Calculations on a Ga atom (bonded to 4 O; 3.83 Å from the defect) at interstitial H (charge +1; as a hydroxyl; nearest metals In at 2.5 Å, Zn at 2.6 Å, Zn at 2.8 Å, Ga at 2.9 Å and Zn at 3.2 Å) in amorphous InGaZnO4 of low density (5.53 g/cm³) with DFT-r2SCAN (remark: not checked against measurements; a learned potential made the glass; without the cell's charged background, about 0.2 eV higher per unit of positive charge; with the core hole its sign may differ) yield a Ga 1s binding energy shift in the initial-state approximation, relative to the Ga mean in the pristine film of -0.19 eV and an initial-state ΔBE(Ga 1s) vs. the same atom without the defect of 0.17 eV.